Simulation summary

Calculations on a neutral Se atom on As's site in bare GaAs(111)B surface in its (2×2) phase (1.66 nm² cell) with r²SCAN+rVV10 (remark: this method missed its lab check) yield a segregation energy from the fifth atomic layer to the top atomic layer (a threefold site) (negative if favourable) of -0.55 eV.